Q: What does r2SCAN+U+rVV10 give for Al2MnI6Br2 in C2/m?
A: The volume is 38 Å^3/atom.